Calculated properties

Calculations on TiRu3Ga2 (space group P4/mmm, tetragonal) with r2SCAN yield a Ga quadrupolar coupling magnitude of 5.35 MHz and a frequency of the uppermost Ga NQR line of 2.68 MHz.
Calculations on CsTmS2 (space group R-3m, rhombohedral) with r2SCAN+rVV10 yield a S quadrupolar coupling magnitude of 0.618 MHz and a frequency of the uppermost S NQR line of 0.309 MHz.
Calculations on Ba2CrSnO6 (space group I4/mmm, tetragonal) with r2SCAN+U yield a Cr quadrupolar coupling magnitude of 24.8 MHz, a frequency of the uppermost Cr NQR line of 12.4 MHz, a Vzz(Sn) of -6.22 ×10²¹ V/m² and an EFG asymmetry parameter η at the Sn site of 0.02.
Calculations on Hf2MoAl (space group P4/mmm, tetragonal) with r2SCAN yield a Mo quadrupolar coupling magnitude of 4.12 MHz, a frequency of the uppermost Mo NQR line of 1.24 MHz, a Vzz(Al) of -1.03 ×10²¹ V/m², an EFG asymmetry parameter η at the Al site of 0.00, an Al quadrupolar coupling magnitude of 3.64 MHz and a frequency of the uppermost Al NQR line of 1.09 MHz.
Calculations on Cs2ZrBr4Cl2 (space group C2/m, monoclinic) with r2SCAN+rVV10 yield a Zr quadrupolar coupling magnitude of 18.2 MHz, a frequency of the uppermost Zr NQR line of 5.45 MHz, a Vzz(Br) of 13.9 ×10²¹ V/m², an EFG asymmetry parameter η at the Br site of 0.24, a Br quadrupolar coupling magnitude of 103 MHz and a frequency of the uppermost Br NQR line of 52.3 MHz.
With r2SCAN+U, we obtain for Ca2CoNpO6 (space group P2_1/c, monoclinic) a Co quadrupolar coupling magnitude of 98.4 MHz and a frequency of the uppermost Co NQR line of 20.9 MHz.
Calculations on Zr5Sb3N (space group P63/mcm) with r2SCAN yield a N quadrupolar coupling magnitude of 0.310 MHz and a frequency of the uppermost N NQR line of 0.233 MHz.
Calculations on ZrAuZn (space group P-6m2, hexagonal) with r2SCAN yield a Zn quadrupolar coupling magnitude of 23.4 MHz and a frequency of the uppermost Zn NQR line of 7.02 MHz.
Calculations on Hf10Ga3Sb3 (space group P-62m, hexagonal) with r2SCAN yield a Sb quadrupolar coupling magnitude of 128 MHz and a frequency of the uppermost Sb NQR line of 34.2 MHz.
Calculations on CsLaTa2O7 (space group P4/mmm, tetragonal) with r2SCAN yield a La quadrupolar coupling magnitude of 16.6 MHz, a frequency of the uppermost La NQR line of 3.56 MHz, a Vzz(Ta) of -13.2 ×10²¹ V/m², an EFG asymmetry parameter η at the Ta site of 0.00, a Ta quadrupolar coupling magnitude of 1013 MHz and a frequency of the uppermost Ta NQR line of 217 MHz.
Calculations on Ga2SbP (space group P-4m2) with r2SCAN+rVV10 yield a Sb quadrupolar coupling magnitude of 61.3 MHz, a frequency of the uppermost Sb NQR line of 18.4 MHz, a Vzz(P) of -1.44 ×10²¹ V/m² and an EFG asymmetry parameter η at the P site of 0.00.
Calculations on SrAlF6 (space group R-3m, rhombohedral) with r2SCAN yield an Al quadrupolar coupling magnitude of 1.53 MHz, a frequency of the uppermost Al NQR line of 0.459 MHz, a Vzz(F) of -5.73 ×10²¹ V/m² and an EFG asymmetry parameter η at the F site of 0.36.
With r2SCAN, we obtain for BaTi(PO4)2 (space group P-3m1) a Ti quadrupolar coupling magnitude of 1.23 MHz, a frequency of the uppermost Ti NQR line of 0.264 MHz, a Vzz(P) of -3.21 ×10²¹ V/m² and an EFG asymmetry parameter η at the P site of 0.00.
With r2SCAN+rVV10, we obtain for CsBa2SnS4 (space group Cmcm) a Ba quadrupolar coupling magnitude of 32.0 MHz, a frequency of the uppermost Ba NQR line of 18.1 MHz, a Vzz(Sn) of -7.90 ×10²¹ V/m² and an EFG asymmetry parameter η at the Sn site of 0.83.
With r2SCAN, we obtain for SrMgGa2Al (space group I-4m2, tetragonal) a Mg quadrupolar coupling magnitude of 5.15 MHz, a frequency of the uppermost Mg NQR line of 1.54 MHz, a Vzz(Ga) of 1.45 ×10²¹ V/m², an EFG asymmetry parameter η at the Ga site of 0.79, a Ga quadrupolar coupling magnitude of 6.00 MHz and a frequency of the uppermost Ga NQR line of 3.30 MHz.
With r2SCAN, we obtain for ScNi2In (space group P6_3/mmc, hexagonal) a Ni quadrupolar coupling magnitude of 11.5 MHz, a frequency of the uppermost Ni NQR line of 5.74 MHz, a Vzz(In) of 19.2 ×10²¹ V/m², an EFG asymmetry parameter η at the In site of 0.00, an In quadrupolar coupling magnitude of 358 MHz and a frequency of the uppermost In NQR line of 59.7 MHz.